DFT results

Boltzmann equation in r2SCAN run on CsAlC2N4 (No. 91), temperature: 300 finished: mean relative phonon linewidth at 300 K (r2SCAN) = 42.7 %